First-principles data

low-k organosilicate glass (SiCOH) with a 1:3 CH3:Si ratio (Si30C10O55H30 supercell), reaction Si-O + HBr → Si-Br + H-O of one molecule with one Si-O bond, for cleavage of one 1.62 Å bond selected for a low transition-state energy, where the attacked Si has 4 O neighbors and the departing O has 2 Si neighbors, with an Si–O–Si angle of 122° by r2SCAN on r2SCAN+rVV10 geometries (remark: not checked against measurements; the glass is a bond-switching model) => ΔE(free molecule + empty glass → pre-reaction complex) -0.22 eV
non-crystalline GeSe, reaction Ge-Ge + H2S → Ge-SH + H-Ge of one molecule with one Ge-Ge bond, single site chosen for a low-energy TS: bond length 2.6 Å, Ge under attack bound to 2 Se and 1 Ge, departing Ge bound to 2 Se and 2 Ge with angles of 103°, 110° and 127° to that bond by rev-vdW-DF2 on r2SCAN+rVV10 geometries (remark: not checked against measurements; a learned potential made the glass; includes a lasting rearrangement of the glass) => ΔE(free molecule + empty glass → pre-reaction complex) 0.20 eV
a-Si:H supercell of composition H12Si108 (hydrogen atomic fraction 10%), reaction Si-H + HCl → Si-Cl + H2 of one molecule with one Si-H bond, one 1.49 Å Si–H bond picked for a low transition state, attacked Si bonded to H at 1.49 Å and Si at 2.40, 2.44 and 2.47 Å, leaving H bonded to 1 Si by r2SCAN+rVV10 (remark: not checked against measurements; a learned potential made the glass; some cells of the glass have a lower form) => ΔE(free molecule + empty glass → pre-reaction complex) -0.43 eV
hydrogenated a-SiC containing 42 atom % H (Si40C44H60 supercell), reaction Si-H + H2S → Si-SH + H2 of one molecule with one Si-H bond, one typical 1.49 Å Si–H bond, bonded neighbours: 2 H and 2 C for the target Si, 1 Si for the outgoing H by r2SCAN on r2SCAN+rVV10 geometries (remark: not checked against measurements; the glass is a bond-switching model) => ΔE(free molecule + empty glass → pre-reaction complex) 0.67 eV